First-principles data

| crystal | space group | system | method | remark | result |
|---|---|---|---|---|---|
| In_i in amorphous Ru72B28 | - | largest-void insertion with ionic relaxation, mean of the per-site values | RPBE on r²SCAN geometries | the same calculation in r2SCAN missed its lab check; a learned potential made the glass; other atoms move most in some hops; single hops understate the barrier to diffusion | min E_m (single hop) 1.99 eV |
| InAl3As4 | No. 215 | Pd-for-In substitution (Pd_In), ordered structure, atoms exchanged with the bulk elements | HSE06 hybrid DFT | a hybrid suits this metal reservoir poorly; not checked against measurements | formation energy ΔE_f with the Fermi level at the center of the bandgap 1.68 eV; equilibrium charge state for a mid-gap Fermi level -1 e; defect formation energy at the valence band maximum (q = +1) 1.59 eV; defect formation energy at the valence band maximum (q = 0) 1.91 eV; defect formation energy at the valence band maximum (q = -1) 2.75 eV; defect formation energy at the valence band maximum (q = -2) 4.32 eV |
| amorphous indium-zinc oxide (2:1 In:Zn) | - | In atom (bonded to 6 O; 3.67 Å from the defect) at an O vacancy (charge +2; the missing O was bonded to 2 In and 2 Zn; nearest metals Zn at 2.1 Å, In at 2.4 Å, Zn at 2.5 Å, In at 2.7 Å and In at 3.2 Å) | HSE06 on r²SCAN geometries | such values missed their lab check, which had only other elements; a learned potential made the glass | quadrupole coupling constant C_Q of ¹¹⁵In 114 MHz |
| InMe3 adsorbed on bare diamond(100), with symmetric dimers (2×1) | - | coverage 0.99 per nm², reacted: split into InCH3 (on C) and 2 × CH3 (on C), 2 In-C bonds opened | r²SCAN+rVV10 | - | E_c^nl contribution to E_ads -0.63 eV |
| corundum (Al2O3) | - | Zr-for-Al substitution (Zr_Al), spin state with total moment 0 μB for defect charge +1 and 1 μB for defect charge 0 | r2SCAN meta-GGA | - | ΔQ (+1/0) 1.13 amu^½ Å; largest shift in atomic position between the relaxed +1 and 0 charge states 0.09 angstrom |
| gas-phase ligand-exchange reaction VCl4 + BH3 → VHCl3 + BH2Cl | - | - | collision-limit rate theory on r²SCAN-D4//ωB97X-D3(BJ) | not checked against measurements; no saddle was found, and the real rate may be far lower; a second search found a slower path, over a saddle | log10 of an upper limit on the rate constant (cm³ molecule⁻¹ s⁻¹) at 100 °C in the high-pressure limit -13.7; log10 of an upper limit on the rate constant (cm³ molecule⁻¹ s⁻¹) at 200 °C in the high-pressure limit -12.3; log10 of an upper limit on the rate constant (cm³ molecule⁻¹ s⁻¹) at 300 °C in the high-pressure limit -11.3; log10 of an upper limit on the rate constant (cm³ molecule⁻¹ s⁻¹) at 400 °C in the high-pressure limit -10.7 |
| hexagonal La2O3 | No. 164 | Hf-for-La substitution (Hf_La), charge +1, on the O site with 4 La at 2.37 to 2.45 Å, atom: O with 1 Hf at 2.17 Å and 4 La at 2.61 to 2.87 Å, 2.2 Å from the defect | PBEsol ΔSCF on r²SCAN geometries | such values missed their lab check | oxygen 1s core-electron binding energy minus its value at the same site in the defect-free lattice 0.48 eV; O 1s core-level binding energy shift relative to the average over O sites in the perfect crystal 0.23 eV |
| single O adatom on the W(100) surface | - | - | r²SCAN+rVV10 | the slab's magnetism may be an artefact | d(ad–W), shortest, most stable site 1.93 angstrom; height h at the preferred adsorption site, above the top atom of the clean surface 1.45 angstrom; Bader charge at the preferred adsorption site -1.09 e; absolute value of the Hirshfeld-projected spin moment on the adatom, most stable site 0.00 μ_B |
| reaction ZrCp2Cl2* → Zr(cyclo[CCHCHCHCH])CpCl2* + H* on Si-terminated ZrSi2(021) (axes c < a < b) | - | - | optB88-vdW//rev-vdW-DF2 | this method puts whole depositions too far uphill | reaction energy relative to isolated adsorbed species, without coadsorbate interactions -0.86 eV |
| atomic Cl adsorbed on Al/Rh-terminated RhAl(110) precovered with 4.9 I per nm² | - | 1.01 nm² cell | rev-vdW-DF2 | this method missed its lab check on clean surfaces | adsorption energy E_ads (negative = bound) -2.99 eV; change in E_ads with respect to the pristine surface (positive = less strongly bound) 0.56 eV |
| fluorinated wurtzite ZnO(10-10), with 11.9 F per nm² | - | ligand transfer F* + SiH4 → H* + SiH3F, which hands H to a top Zn atom (originally bonded to 4 F and 1 O), 1.34 nm² cell | RPBE//r²SCAN+rVV10 | r2SCAN+rVV10 missed its lab check on barriers; the surface is metastable, as it has a lower form | reaction barrier with respect to the adsorbed reactant 0.80 eV; energy of the transition state relative to the isolated reactants 1.12 eV; reverse barrier height referenced to the adsorbed products 0.59 eV; highest overall barrier between any state and a later state, with the desorption step counted 1.12 eV |
| β-Si3N4(0001) slab terminated by 6.0 OH and 6.0 NH per square nanometer of surface | - | surface O atom (bonded to Si, and to Ti of the adsorbate; accepting an H bond from N; 0.1 Å above the adsorbate-free surface's top heavy atom) beside reacted Ti(NMe2)4 (turned into C8H25N4Ti (with H from the slab, on O)), surface concentration Γ = 0.67 nm⁻² | HSE06 ΔSCF on r²SCAN+rVV10 geometries | its lab check passed, but had no case like this; the surface is metastable, as it has a lower form; other products may be lower | BE(O 1s) relative to E_vac of the surface prior to adsorption (single-line experimental calibration) 535.53 eV |
| glassy In2O3 | - | O atom (neighbours In at 2.00 Å (which has 4 O), In at 2.13 Å (6 O), In at 2.14 Å (6 O); 2.74 Å from the defect) at an O vacancy (charge +2; the missing O was bonded to 4 In; nearest metals In at 2.3 Å, In at 2.5 Å, In at 2.5 Å, In at 2.7 Å and In at 3.7 Å) | r²SCAN with a full core hole | such values missed their lab check; a learned potential made the glass | O K-edge XANES onset shift (same atom, with defect minus without) -0.40 eV; O K-edge absorption centroid shift relative to the same atom without the defect 0.18 eV |
| amorphous Ga-Zn oxide (Ga:Zn = 2:1) | - | O atom (bonded to 2 Ga and 2 Zn; 3.39 Å from the defect) at an O vacancy (charge +2; the missing O was bonded to 2 Ga and 1 Zn; nearest metals Ga at 1.9 Å, Ga at 2.1 Å, Zn at 2.5 Å, Ga at 3.4 Å and Ga at 3.5 Å) | LAK on r²SCAN geometries | such values missed their lab check; a learned potential made the glass | C_Q(¹⁷O) 1.05 MHz |
| InAs | No. 216 | under uniaxial strain perpendicular to (100), in-plane lattice parameters fixed | r2SCAN meta-GGA | - | strain energy at 18% tensile strain 202.3 meV atom⁻¹; strain energy at 21% tensile strain 266.9 meV atom⁻¹; strain energy at 24% tensile strain 337.4 meV atom⁻¹; strain energy at 27% tensile strain 412.5 meV atom⁻¹; strain energy at 30% tensile strain 491.1 meV atom⁻¹; strain energy at 33% tensile strain 572.1 meV atom⁻¹ |
| adlayer of Cp on Al/Cu-terminated η2-CuAl(001) (axes b < c < a) | - | surface cell area 1.48 nm² | rev-vdW-DF2 | - | work function at a coverage of 2.7 per nm² 3.94 eV; adsorbate Bader charge, averaged over the adlayer, at 2.7 adsorbates/nm² -0.75 e; work function at a coverage of 3.4 per nm² 4.25 eV; adsorbate Bader charge, averaged over the adlayer, at 3.4 adsorbates/nm² -0.70 e; work function at a coverage of 4.1 per nm² 4.47 eV; adsorbate Bader charge, averaged over the adlayer, at 4.1 adsorbates/nm² -0.70 e |
| gas-phase dissociation NbPhF4 → NbF4 + Ph | - | - | PBE0-D3(BJ)//ωB97X-D3(BJ) | not checked against measurements | bond dissociation energy (BDE) at 0 K 2.74 eV |
| rhombohedral LaAlO3 | R-3c | Fe on Al's site, net spin 3 μB at charge +2 and 2 μB at charge +1 | HISS | the spin is unsure; such values missed their lab check | vertical emission energy for radiative electron capture at charge state +2 4.44 eV; E_abs for electron photoemission to the conduction band from q = +1 (vertical) 6.03 eV; vertical photoluminescence energy for hole capture at charge +1 0.13 eV; vertical optical ionization energy, hole to the valence band, initial charge state +2 1.72 eV |
| the reaction Ta(Cp)* + H* → Ta* + CpH* on N-terminated ε-TaN(10-11) | - | - | RPBE//rev-vdW-DF2 | only an estimate, as no saddle converged | activation energy relative to the separately adsorbed reactants 4.09 eV |
| a shorted capacitor of polar (Pca21) HfO2 (001) between Ti-ended TiN(111) electrodes | - | 8 cation planes thick, rock-salt TiN strained to fit the film, abrupt single-domain model, polarization counted from cubic fluorite, with 1 O removed for each outermost cation at its top interface | PBEsol on r²SCAN+rVV10 geometries | not checked against measurements; an energy is sensitive to spin | energy difference between polarization states (up minus down) -0.11 J m⁻² |
| HfO2 | Pca21 | C on O's site next to Sc on Hf's site, charge 0, spin 1/2, on the O site with 3 Hf at a mean 2.10 Å, about C1 symmetry, nucleus: O with 2 Hf at 2.00 to 2.05 Å and 1 Sc at 2.31 Å, 2.86 Å from the atom with the most spin | r²SCAN on HSE06 geometries | this charge is never the stable one; the electron may be partly the host's own; in a test radical the isotropic part was over 25% off the all-electron value | isotropic ¹⁷O HFCC -10.1 MHz; ¹⁷O anisotropic HFCC A_aniso (A∥ = A_iso + 2A_aniso) -4.14 MHz |
| Cl substituting for Mo at the coincidence interface of tetragonal MoSi2(110) with Ru(0001) | - | area per solute 1.24 nm², surface cell ratio 7:19, relative rotation 4.2°, residual Ru strain 1.6% / 1.3% | DFT (PBEsol) | not checked against measurements; an idealized interface, with no sites tried inside the Ru | solute segregation energy to the energetically preferred site from a substitutional site in bulk MoSi2 (negative if bound) -2.86 eV |
| a-In–Ga–Zn–O with cation ratio In:Ga:Zn = 2:3:1 | - | O atom (bonded to 2 In and 1 Ga; 3.09 Å from the defect) at an O vacancy (charge +2; the missing O was bonded to 2 In and 2 Ga; nearest metals Ga at 2.4 Å, In at 2.5 Å, Ga at 2.6 Å, In at 2.9 Å and In at 3.6 Å) | r2SCAN meta-GGA | such values missed their lab check; a learned potential made the glass | C_Q(¹⁷O) 4.52 MHz; EFG asymmetry parameter η 0.66 |
| reaction H2* → 2 H* on Ru/Si-terminated CsCl-type RuSi(110) precovered with 14.4 Si per nm² | - | surface cell area 0.97 nm² | rev-vdW-DF2 | this method missed its lab check on clean surfaces' barriers | barrier height from the adsorbed reactant to the transition state 0.89 eV; transition-state energy referenced to the vapour-phase reactant 0.83 eV |